DFT results

| compound | space group | theory | result |
|---|---|---|---|
| BaSc2HfO6 | R3 | SevenNet-0 (machine-learned potential) | bulk modulus 127 GPa |
| CoIn intermetallic | Pm3̄m | HISS | density of states within about 0.2 eV of the Fermi energy 0.372 states/eV per atom; spin polarization ratio near the Fermi energy -20.65 %; maximum site-projected spin moment 1.961 μ_B |